Simulation summary

Compound  Symmetry  Case  Theory  Remark  Result
bixbyite-structure Y2O3(111) fluorinated to 3.1 F per nm²  -  reaction YI* + 2 F* → Y vacancy + YF2I(g) at a top Y atom (originally bonded to 3 O and 3 F), A = 1.94 nm² per surface cell  r²SCAN+rVV10  not checked against measurements; a state may be metastable  desorption energy of the volatile etch product 8.68 eV
OH-terminated α-cristobalite SiO2(101) with 4.9 single Si-OH groups per nm²  -  band of the symmetric Hf-O stretch of O bonded to C and Hf (mixed with the O-C stretch of CH3 bonded to O; one mode per cell) at the reacting site before the step O-Hf(OMe)3* + H2O → O-Hf(OH)(OMe)2* + MeOH (earlier: Hf(OMe)4 monomer binds at O-H and loses OMe as MeOH), A_cell = 1.6 nm²  r²SCAN+rVV10  less sure, as it couples to atoms that were held  relative contribution of the named vibration to the band 78 %
a (001) superlattice of anatase TiO2 and SnO2  -  5 and 1 cation planes in turn, stress-free, space group I-4m2, the ideal anatase cell's axes a ≤ b  PBEsol on r²SCAN+rVV10 geometries  not checked against measurements  average BEC of O along a -3.05 e; bb component of the Born effective charge tensor averaged over O sites -3.05 e; mean oxygen Born dynamical charge along c -2.69 e
α-Al2O3  R-3c  C on O's site next to F on O's site, charge +1, spin 1, about C1 symmetry, nucleus: Al with 4 O at 1.80 to 1.91 Å, 1 F at 1.97 Å and 1 C at 2.09 Å, 2.09 Å from the atom with the most spin  PBEsol on HSE06 geometries  the ground state is unsure  ²⁷Al C_Q 9.79 MHz; net unpaired spin inside the atomic Voronoi polyhedron 0.072 electrons
bare Ge(100), with buckled dimers (p(2×2))  -  F atom (bonded to W; one of 5 alike) of intact adsorbed WF6, coverage 0.78 per nm²  PBEsol ΔSCF on r²SCAN+rVV10 geometries  not checked against measurements; partly dissociated, with a bond stretched by over 18%; less sure, as electrons probably drifted into a level that the hole pulls down  chemical shift ΔE_b of the fluorine 1s binding energy relative to fluorine bonded to tungsten in WF6 vapour -3.41 eV
Ca/Sn co-doped rocksalt GaN with 12.5% Ca and 12.5% Sn on the cation sites  -  no applied stress, one SQS realization with cell contents Ga36Ca6Sn6N48  HSE06 on r²SCAN+rVV10 geometries  the same calculation in r2SCAN+rVV10 missed its lab check  energy relative to the wurtzite phase 624.5 meV per formula unit
4H-SiC(0001) with one OH on every top-layer Si atom  -  ordered monolayer of the aminosilane C16H37NSi (O-H* + R-SiMe2(NMe2) → O-SiMe2R* + HNMe2, R = dodecyl)  optB88-vdW on rev-vdW-DF2 geometries  not checked against measurements; on the hexagonally stacked one of this polytype's two terraces; a small difference, which magnifies errors; at one density or more, the reference surface relaxed to a lower form  reaction energy per additional molecule as coverage goes from 2.44 to 3.05 nm⁻² (negative if favourable) -1.2 eV
Li and Hf co-doped wurtzite GaN (4.17% and 8.33% of cation sites, respectively)  -  no applied stress, one quasirandom Ga42Hf4Li2N48 supercell, single-domain homogeneous reversal by way of the h-BN-type structure  r2SCAN  the same calculation in r2SCAN+rVV10 missed its lab check; real films switch at far lower fields  E_c,int from the path's maximum slope, forward direction 32.0 MV/cm; intrinsic switching field from the maximum slope of the energy path, backward 30.7 MV/cm
vacant In site near the interface of Al2O3 with In-terminated InP(001)  -  0.2 Å deep in InP, measured from interface 1 (upper cation-terminated (001) face of InP against Al2O3), 3 O + 2 P neighbours  HSE06  one site in one model  net spin moment, q = -1 0.00 μ_B; d_min(O-P) across the vacancy, q = -1 1.68 Å
reaction of gaseous Mo(PF3)6 with 4 SiHCl3(g) to give solid MoSi2, 2 SiCl4(g), 6 PF3(g) and 4 HCl(g)  -  -  rev-vdW-DF2  this method missed its lab check, putting depositions too far uphill  reaction energy from total electronic energies 4.61 eV; Gibbs free energy of reaction at 200 °C and 1 bar partial pressure of each gas -0.88 eV; Gibbs free energy of reaction at 300 °C and 1 bar partial pressure of each gas -1.91 eV; Gibbs free energy of reaction at 400 °C and 1 bar partial pressure of each gas -2.94 eV
Ga-Zn-O in the amorphous phase (Ga:Zn at. ratio 1:2)  -  O atom (bonded to 1 Ga and 3 Zn; 2.93 Å from the defect) at an O vacancy holding one H (charge +1; as H on metal; the missing O was bonded to 2 Ga and 1 Zn; nearest metals Ga at 2.1 Å, Zn at 2.3 Å, Ga at 2.4 Å, Ga at 3.0 Å and Zn at 3.2 Å)  r2SCAN  such values missed their lab check; a learned potential made the glass; includes a lasting rearrangement of the glass  ¹⁷O NMR quadrupolar coupling parameter C_Q -3.01 MHz; η_Q 0.82
Ga-Zn-O in the amorphous phase (Ga:Zn at. ratio 1:5)  -  Zn atom (bonded to 4 O; 3.16 Å from the defect) at an O vacancy with one H 2.4 Å away (charge -1; as H on metal; the missing O was bonded to 4 Zn; the metals nearest to the vacant site are Zn at 1.6 Å, Zn at 1.6 Å, Zn at 1.8 Å, Zn at 2.3 Å and Zn at 3.2 Å)  LAK on r²SCAN geometries  such values missed their lab check; a learned potential made the glass; the structure isn't a minimum in HSE06; it may ionize in a larger cell; metals trap two of the electrons, and in HSE06 such forms are almost never as stable as charge +1  ⁶⁷Zn NMR quadrupolar coupling parameter C_Q 17.5 MHz
a-SiO2/a-InGaZnO4 stack (model 2)  -  O atom (bonded to 1 Si at 1.62 Å and 2 In at 2.04 to 2.36 Å; 3.1 Å from the defect's centre; 0.5 Å into the amorphous InGaZnO4 from the interface) at an O vacancy with added 2 H (charge +2; 1.1 Å into the amorphous SiO2 from the interface) in a stack  HSE06 ΔSCF  atoms' shifts narrowly missed their lab check; one small model of the interface  oxygen 1s binding energy minus its average over the interior of the amorphous InGaZnO4 lacking the defect 1.92 eV
single manganese solute atom on a substitutional site 5.2 Å below the (111) surface of molybdenum  -  -  RPBE on rescaled rev-vdW-DF2 geometries  the same calculation in rev-vdW-DF2 missed its lab check on pure metals  substitutional incorporation energy of an isolated Mn atom, with the displaced Mo placed in solid Mo -2.65 eV
conversion of the ring species cyclo[C(CH2CH3)(SiI3)CHCHCHCH]* to cyclo[C(CH2CH3)(SiI2)CHCHCHCH]* with release of I* onto Co/Si-terminated CoSi2(110)  -  -  harmonic transition-state theory on optB88-vdW//rev-vdW-DF2  the same calculation in rev-vdW-DF2 missed its lab check on barriers; further bonds break past the saddle  log10(k_f/s⁻¹) at 200 °C 9.8; log10(k_f/s⁻¹) at 300 °C 10.4; log10(k_f/s⁻¹) at 400 °C 10.8; log10 k_b (s⁻¹ per site, unit coverages) at 300 °C -2.5; log10 of the reactive sticking coefficient at 300 °C 0.0
In-Ga-Zn oxide (amorphous, 2:3:1 metal atomic ratio)  -  In atom (bonded to 6 O; 3.12 Å from the defect) at an O vacancy with one H 6.0 Å away (charge -1; as H on metal; the missing O was bonded to 1 In and 2 Ga; the metals nearest to the vacant site are In at 2.0 Å, Zn at 2.3 Å, Ga at 2.5 Å, Ga at 3.0 Å and In at 3.1 Å)  r2SCAN  not checked against measurements; a learned potential made the glass; it may ionize in a larger cell; metals trap two of the electrons, and in HSE06 such forms are almost never as stable as charge +1; without the cell's charged background, about 0.2 eV higher per unit of positive charge; with the core hole its sign may differ  ΔE_B(In 1s, initial state) with respect to the pristine-film In average 0.05 eV; initial-state In 1s core-level shift (CLS) from the same atom's binding energy in the pristine structure -0.10 eV